Calculated properties

We ran r²SCAN on BaCaMnS3 (Pnma) and found that its mean Bader basin volume V_Bader of Ba is 26.3 Å3, its mean Bader basin volume V_Bader of Ca is 14.3 Å3, its mean Bader basin volume V_Bader of Mn is 13.1 Å3 and its mean Bader basin volume V_Bader of S is 31.0 Å3.
We ran r²SCAN+U on monoclinic Ba₂CaCuF₁₄Ni₂ (C2/c) and found that its Ba 5p electron count per atom (filled states) is 6.0, its Ba 5p-band center vs. VBM (occupied states) is -9.68 eV, its Cu 3d electron count per atom (filled states) is 9.1, its Cu 3d-band center vs. VBM (occupied states) is -2.52 eV, its Ni 3d electron count per atom (filled states) is 7.9 and its Ni 3d-band center vs. VBM (occupied states) is -3.43 eV.
We ran r²SCAN on LiH3F4 (R-3c) and found that its E_form is -2.1 eV per atom.
When tetragonal AuCLa₂Ni (P4/mmm) is calculated with r²SCAN, the Fermi-level DOS projected onto La 5d orbitals (per eV per La atom) is 0.91, the Fermi-level DOS projected onto La 4f orbitals (per eV per La atom) is 0.12, the Fermi-level DOS projected onto Ni 3d orbitals (per eV per Ni atom) is 0.76, the Fermi-level DOS projected onto Au 5d orbitals (per eV per Au atom) is 0.079 and the Fermi-level DOS projected onto C 2p orbitals (per eV per C atom) is 0.34.